Computed values

alpha-Al₂O₃, Si_Al-Zr_Al, charge +1, spin 1/2, about C1 symmetry, nucleus: Al with 6 O at 1.84 to 1.98 Å, 3.66 Å from the atom with the most spin by DFT-HSE06 (remark: this charge is never the stable one) -> net spin on the atom (in its Voronoi cell) 0.002 electrons, net s spin on the atom (in its PAW sphere) 0.001 electrons, net p spin on the atom (in its PAW sphere) 0.001 electrons
Hf(NEtMe)4 adsorbed on hydroxylated rutile SnO2(110), with 4.7 terminal OH and 4.7 bridging OH per nm², molecularly adsorbed at 0.58 per nm² by r2SCAN+rVV10 (remark: the gap nearly closes, so it's sensitive to the cell and method; at best metastable, as a reacted form is lower in r2SCAN+rVV10) -> shortest bond from adsorbate Hf to surface O 2.25 Å, shortest hydrogen bond (O-H···N, from the surface's H to the acceptor) 1.81 Å, largest change in Hf-N bond length on adsorption 0.102 Å, largest change in C-N bond length on adsorption 0.020 Å, largest change in C-H bond length on adsorption -0.011 Å
α-cristobalite SiO₂(101) surface with 4.9 single silanol groups per nm², band of the rock of CH3 bonded to Si (the highest in wavenumber of 3 such; 3 modes per cell) at the reacting site before the step O-SiMe3* + MoO2Cl2 → O-MoO2Cl* + SiMe3Cl (earlier: SiMe3(NMe2) binds at O-H and loses NMe2 as HNMe2), cell covering 1.6 square nanometres by rev-vdW-DF2 (remark: not checked against measurements) -> infrared intensity (per cell, field normal to the surface) 24 km/mol
gas-phase protolysis SiH(N(CH3)2)3 + HCl → SiCl(N(CH3)2)3 + H2 by PBE0-D3(BJ)//ωB97X-D3(BJ) -> reaction enthalpy at 298 K -105.9 kJ/mol